Computed values

compound & system & method & remark & E$_a$ for permeation (highest transition state on the easiest route through the glass vs. the free gas) [eV] & diffusion barrier (highest point on the lowest-barrier path through the glass, relative to the lowest-energy site) [eV] & zero-point contribution to the permeation barrier [eV] \\
\hline
low-density non-crystalline SiO$_2$ & one CO molecule, at the bottleneck of one simulation cell, within a ring of 8 Si and 8 O, centered 2.4 Å from the nearest atom of the unperturbed glass, shortest contact C···O 2.61 Å & r2SCAN+rVV10 & not checked against measurements; the glass is a bond-switching model & 0.41 & 0.67 & 0.05 \\